{"compound": "CaLiSi2", "space_group": "Pnma", "method": "DFT-r2SCAN", "G-modulus [GPa]": 38.5, "Young's modulus E [GPa]": 92.2, "Poisson's ratio": 0.20, "mass density [g/cc]": 2.13, "inverse volume compressibility [GPa]": 48.4, "universal anisotropy index A^U": 0.57}